DFT results

Q: What does r²SCAN give for cubic Li11RhGa4 intermetallic (space group P-43m)?
A: The formation enthalpy is -0.29 eV/atom.

Task: estimate the r²SCAN result for Li18Rh4Be3H15 (space group I4mm).
Answer: density ρ 2.63 g cm⁻³, formation energy with respect to competing phases 27 meV atom⁻¹, cohesion energy 2.85 eV/atom and electronic density of states at the Fermi level N(EF) 0.18 per eV per atom

Q: What does r2SCAN+rVV10 give for triclinic CuSeS3 (space group P1)?
A: The formation enthalpy is -0.09 eV/atom.

Q: What does r²SCAN give for monoclinic Ga3AlO6 (gallium aluminum oxide) (space group C2/m)?
A: The atomic volume is 10.2 Å3/atom.